r²SCAN gives In2PSb (space group R3m) (remark: doubtful) a density of states within about 0.2 eV of the Fermi energy of 0.022 states/eV per atom. rev-vdW-DF2 predicts that MoWB₈ (space group C2/m) (under uniaxial strain of +2.4% in the [001] direction) has a density of states within about 0.2 eV of the Fermi energy of 0.103 states/eV per atom. GGA-PBE predicts that A15 Mo₃Ga (space group Pm3̄n) has a density of states within about 0.2 eV of the Fermi energy of 0.474 states/eV per atom. GGA-PBEsol predicts that B2 RuAl (space group Pm-3m) has a density of states within about 0.2 eV of the Fermi energy of 0.789 states/eV per atom, an average Fermi velocity of 5.600 10⁵ m/s and a relative total energy (P213 phase taken as zero) of -176.7 meV/atom. GGA-PBEsol gives MnP-type platinum monogermanide a density of states within about 0.2 eV of the Fermi energy of 0.250 states/eV per atom. rev-vdW-DF2 predicts that TiNbMo₂ (space group Imm2) (biaxial ε_∥ = +1.6%, (001) plane) has a density of states within about 0.2 eV of the Fermi energy of 0.936 states/eV per atom, a strain-induced change in total energy of 7.110 meV/atom and an avg. in-plane stress (+ = tension) of 3.886 GPa. r²SCAN predicts that Cu3MnSb2 (space group P4mm) has a density of states within about 0.2 eV of the Fermi energy of 0.296 states/eV per atom, a spin polarization near the Fermi level of 0.15 % and a maximum local spin moment of 4.029 Bohr magnetons. GFN1-xTB (tight binding) predicts that NbWMoS6 (space group Cm) (+2% biaxial strain in the (100) plane, other dimensions held) has a density of states within about 0.2 eV of the Fermi energy of 0.663 states/eV per atom. GGA-PBE gives aluminium antimonide (space group Cmcm) (under uniaxial strain of +3% in the [010] direction) a density of states within about 0.2 eV of the Fermi energy of 0.422 states/eV per atom and a uniaxial tensile stress (negative in compression) of 0.531 GPa. LAK gives GeCSi₆ (space group R3) (biaxial ε_∥ = -1%, (0001) plane) a density of states within about 0.2 eV of the Fermi energy of 0.098 states/eV per atom. GGA-PBE predicts that OsZr (space group Pm3̄m) has a density of states within about 0.2 eV of the Fermi energy of 0.199 states/eV per atom and an average Fermi velocity of 9.132 10⁵ m/s. GGA-PBEsol gives Ni3Cu3InSn (space group Pmm2) (on the lattice of Ni3Au3InSn) a density of states within about 0.2 eV of the Fermi energy of 0.829 states/eV per atom, a spin polarization near the Fermi level of -16.65 % and a maximum local spin moment of 0.269 Bohr magnetons. GGA-PBEsol gives hexagonal ReB2 (space group P63/mmc) (+2% uniaxial strain along [1-100]) a density of states within about 0.2 eV of the Fermi energy of 0.211 states/eV per atom, a strain-induced change in total energy of 6.591 meV/atom and a uniaxial tensile stress (negative in compression) of 11.53 GPa. DFT-LDA gives Ga₂Pb (space group P3̄m1) (constrained to the Al₂Pb lattice) a density of states within about 0.2 eV of the Fermi energy of 0.430 states/eV per atom and an average Fermi velocity of 13.35 10⁵ m/s. GGA-PBEsol gives Ca2TiReO6 (space group Fm-3m) a density of states within about 0.2 eV of the Fermi energy of 0.391 states/eV per atom. DFT-LDA gives Ta3NbC4 (space group C2/m) (+3% biaxial strain in the (001) plane, other dimensions held) a density of states within about 0.2 eV of the Fermi energy of 0.348 states/eV per atom, a strain-induced change in total energy of 49.45 meV/atom and an avg. in-plane stress (+ = tension) of 22.63 GPa.